Computed values

According to a photodiode's simulation (drift-diffusion, with HSE06's gap and AMSET on r2SCAN's bands), příbramite (CuSbSe2) (space group Pnma) has a photodiode 3 dB bandwidth of 1.97 GHz, a bandwidth-efficiency product (BEP) of 1.97 GHz, a J_sat of 297.5 A/cm² and a quantum efficiency at a wavelength of 780 nm of 100 %.

At the a photodiode's simulation (drift-diffusion from r2SCAN and HSE06, with an input set by hand) level, Ca2CdSb2 (space group Pnma) (wavelength: 430, thickness: 400, diameter: 20, bias: 0.8, gap: HSE06, bands: semilocal, shift: 0.38) (remark: with an input set by hand) shows a photodiode 3 dB bandwidth of 15.01 GHz, a quantum efficiency at a wavelength of 430 nm of 100 %, a bandwidth-efficiency product (BEP) of 15.01 GHz and a J_sat of 2760.3 A/cm².

According to a photodiode's simulation (drift-diffusion, with HSE06's gap and carriers and r2SCAN's spectrum), K2MgGeTe4 (space group No. 121) (remark: for evenly absorbed light, since the calculation absorbs none) has a photodiode 3 dB bandwidth of 5.14 GHz and a J_sat of 1339.5 A/cm².

At the a photodiode's simulation (drift-diffusion, with HSE06's gap and AMSET on r2SCAN's bands) level, thallium beryllium tin telluride (Tl2BeSnTe4) (space group No. 121) shows a photodiode 3 dB bandwidth of 1.92 GHz, a bandwidth-efficiency product (BEP) of 1.92 GHz, a J_sat of 290.8 A/cm² and a quantum efficiency at a wavelength of 530 nm of 100 %.

At the a photodiode's simulation (drift-diffusion from r2SCAN and HSE06, with an input set by hand) level, tin(IV) selenide (space group No. 43) (wavelength: 470, thickness: 400, diameter: 20, bias: 0.8, gap: HSE06, bands: semilocal, shift: -0.28) (remark: with an input set by hand) shows a photodiode 3 dB bandwidth of 20.61 GHz, a quantum efficiency at a wavelength of 470 nm of 100 %, a bandwidth-efficiency product (BEP) of 20.56 GHz and a J_sat of 1042.4 A/cm².

According to a photodiode's simulation (drift-diffusion, with G0W0's gap and AMSET on r2SCAN's bands), cubic barium tin oxide (wavelength: 266, thickness: 1000, diameter: 30, bias: 2, gap: G0W0, bands: semilocal) has a photodiode 3 dB bandwidth of 16.19 GHz, a quantum efficiency at a wavelength of 266 nm of 100 %, a bandwidth-efficiency product (BEP) of 16.18 GHz and a J_sat of 3157.6 A/cm².

According to a photodiode's simulation (drift-diffusion, with HSE06's gap and carriers and r2SCAN+rVV10's spectrum), BaGe2P2 (space group P42mc) has a photodiode 3 dB bandwidth of 25.10 GHz, a bandwidth-efficiency product (BEP) of 0.00 GHz and a J_sat of 13553.1 A/cm².

According to a photodiode's simulation (drift-diffusion, with HSE06's gap and AMSET on r2SCAN's bands), Mg5CdS6 (space group C2/m) has a photodiode 3 dB bandwidth of 2.94 GHz, a bandwidth-efficiency product (BEP) of 0.03 GHz, a J_sat of 622.3 A/cm² and a quantum efficiency at a wavelength of 355 nm of 1 %.

At the a photodiode's simulation (drift-diffusion, with HSE06's gap and AMSET on r2SCAN's bands) level, Na6ZnO4 (space group P63mc) shows a photodiode 3 dB bandwidth of 4.52 GHz, a bandwidth-efficiency product (BEP) of 4.52 GHz, a J_sat of 242.3 A/cm² and a quantum efficiency at a wavelength of 193 nm of 100 %.

According to a photodiode's simulation (drift-diffusion, with HSE06's gap and AMSET on r2SCAN's bands), strontium aluminum phosphide (Sr3Al2P4) (space group No. 15) (wavelength: 355, thickness: 2000, diameter: 50, bias: 3, gap: HSE06, bands: semilocal) has a photodiode 3 dB bandwidth of 1.98 GHz, a quantum efficiency at a wavelength of 355 nm of 100 %, a bandwidth-efficiency product (BEP) of 1.98 GHz and a J_sat of 129.6 A/cm².

According to a photodiode's simulation (drift-diffusion, with HSE06's gap and AMSET on r2SCAN's bands), Hg3ZnS4 (space group P-43m) has a photodiode 3 dB bandwidth of 11.90 GHz, a bandwidth-efficiency product (BEP) of 11.90 GHz, a J_sat of 799.3 A/cm² and a quantum efficiency at a wavelength of 355 nm of 100 %.

At the a photodiode's simulation (drift-diffusion, with HSE06's gap and AMSET on r2SCAN's bands) level, Dy3GaS6 (space group Cmc21) shows a photodiode 3 dB bandwidth of 15.33 GHz, a bandwidth-efficiency product (BEP) of 0.25 GHz and a J_sat of 5189.9 A/cm².

At the a photodiode's simulation (drift-diffusion, with HSE06's gap and carriers and r2SCAN+rVV10's spectrum) level, potassium lithium sulfide (KLiS) (space group No. 129) (remark: for evenly absorbed light, since the calculation absorbs none) shows a photodiode 3 dB bandwidth of 1.475 GHz and a J_sat of 334.4 A/cm².

At the a photodiode's simulation (drift-diffusion, with HSE06's gap and AMSET on r2SCAN's bands) level, potassium sodium gold oxide (KNa2AuO2) (space group No. 58) shows a photodiode 3 dB bandwidth of 0.18 GHz, a bandwidth-efficiency product (BEP) of 0.18 GHz, a J_sat of 9.1 A/cm² and a quantum efficiency at a wavelength of 248 nm of 100 %.

According to a photodiode's simulation (drift-diffusion, with HSE06's gap and AMSET on r2SCAN's bands), Zn2Ge3O8 (space group No. 212) has a photodiode 3 dB bandwidth of 9.26 GHz, a bandwidth-efficiency product (BEP) of 9.26 GHz, a J_sat of 919.3 A/cm² and a quantum efficiency at a wavelength of 248 nm of 100 %.

According to a photodiode's simulation (drift-diffusion, with HSE06's gap and AMSET on r2SCAN's bands), dysprosium aluminum sulfide (Dy9Al5S21) (space group No. 146) has a photodiode 3 dB bandwidth of 0.99 GHz, a bandwidth-efficiency product (BEP) of 0.03 GHz, a J_sat of 307.9 A/cm² and a quantum efficiency at a wavelength of 355 nm of 3 %.